Computed values

With DD-RSH-CAM, we obtain for Si16C17 in P31m a theoretical band gap of 2.98 eV.
Calculations on LaMgZnNbN4 in P31 with r2SCAN yield a bulk modulus of 91 GPa.
With r²SCAN+rVV10, we obtain for SbNOF6 in R3 a density of 3.74 g/cm³ and a cohesive energy of 3.66 eV/atom.
Calculations on the (0001) face of BaNi3Ge2 in P63/mmc (without spin polarization) with r2SCAN yield a work function of 2.15 eV.
With r²SCAN, quasi-harmonic to first order, we obtain for CaPdO3 in Cmcm a mean linear thermal expansion at 300 K by r2SCAN of 8.2 10⁻⁶/K, a mean linear thermal expansion from 300 to 1000 K by r2SCAN of 9.8 10⁻⁶/K, a mean Grüneisen parameter at 300 K by r2SCAN of 1.35 and a thermal pressure coefficient at 300 K by r2SCAN of 3.78 MPa/K.
Calculations on Cs2MgGeTe4 in C2/c with r²SCAN+rVV10 yield a theoretical band gap of 0.82 eV.
With vdW-DF-cx, we obtain for rhenium selenide sulfide in C2/c a volume of 19.6 Å³ per atom.
Calculations on Sc3MgNbP5 in P63mc with r2SCAN yield a bulk modulus of 102 GPa.
With r²SCAN+rVV10, we obtain for K2Cu3S2F in R-3m a formation energy of -1.05 eV per atom.
Calculations on α-manganese monosulfide in Fm-3m with r²SCAN+rVV10 yield a net magnetic moment of 0.00 μB per atom.
With r2SCAN, we obtain for the (10-10) face of Cs2PbF6 in P-3m1 a surface energy of 0.19 J/m².
With LDA, we obtain for LiSrAl3 in I-4m2 a density of 2.72 g/cm³, an energy above competing phases of 57 meV/atom and a states at Fermi level of 0.38 per eV per atom.
With Boltzmann equation in r²SCAN+U, with V's mass set to 74.9, we obtain for Ni2VO4F in P21/c (temperature: 300, mass of: V, mass: 74.9) (remark: without scattering by spins) a lattice thermal conductivity along b at 300 K by the Boltzmann equation in r2SCAN+U, with one element's mass changed of 5.16 W/(m K) and a lattice thermal conductivity along c at 300 K by the Boltzmann equation in r2SCAN+U, with one element's mass changed of 7.57 W/(m K).
With r²SCAN+U, we obtain for CsNb2W6O24(NO2) in R3 a net magnetic moment of 0.00 μB per atom.
With r2SCAN, we obtain for Cs4GaAlBi4 in Pnma (temperature: 300) a lattice thermal conductivity along c at 300 K by the Boltzmann equation in r2SCAN of 0.38 W/(m K).
Calculations on Zn3MnO4 in P3m1 with r²SCAN+U yield a shear modulus of 37 GPa and a Young's modulus of 101 GPa.